Calculated properties

* OH-terminated amorphous Al2O3 (7.2 OH nm⁻²), reaction O-H* + MoCl5 → O-MoCl4* + HCl at a full inhibitor layer of CF3COOH (bound by CF3COOH + OH* → C2O2F3* + H2O; 3.6 per nm²), 1.11 nm² supercell, gas pressure 10 Pa: transition-state theory on optB88-vdW//r2SCAN+rVV10 (remark: not checked against measurements; one patch of a glass that a learned potential made; the slab has a lower form; with estimated vibrations) log10 of the site-normalized net reaction rate in s⁻¹ at 250 °C, with competing channels neglected -14.2, log10 of the site-normalized net reaction rate in s⁻¹ at 400 °C, with competing channels neglected -11.6, log10 of the site-normalized net reaction rate in s⁻¹ at 550 °C, with competing channels neglected -9.9
* Mo(110), with half a layer of O in threefold hollows (2×1), C atom (bonded to H and 2 C) of intact adsorbed acetylacetone (enol), coverage 0.89 per nm²: PBEsol ΔSCF on r2SCAN+rVV10 geometries (remark: its lab check passed, but had no case like this; at best metastable, as a reacted form is lower) C 1s binding energy (referenced to the Fermi level, calibrated to one measured line) 284.34 eV
* magnesium-doped tetragonal HfO2 (space group P42/nmc) with Mg on 6.25% of its cation sites and compensating vacancies on 3.12% of its O sites, zero stress, one Hf30Mg2O62 special quasirandom structure (SQS): r2SCAN+rVV10 (remark: the tetragonal cell is distorted, and is tetragonal only on average) effective coordination number of magnesium 5.0, mean bond length around Mg 2.049 angstrom, effective coordination number of hafnium 6.7, mean bond length around Hf 2.132 angstrom, effective coordination number of oxygen 3.4, mean bond length around O 2.129 angstrom
* the reaction Al(CH2CHCH2)(C2H5)2* → Al(C2H5)2* + CH2CHCH2* on Al/Co-terminated CoAl(110): harmonic transition-state theory on rev-vdW-DF2 (remark: this method missed its lab check on barriers; a bond is so stretched that an adsorbate may be little more than its pieces; the saddle has no imaginary mode on a rigid slab) log10 of the forward rate coefficient in s⁻¹ at 200 °C 11.4, log10 of the forward rate coefficient in s⁻¹ at 300 °C 11.6, log10 of the forward rate coefficient in s⁻¹ at 400 °C 11.8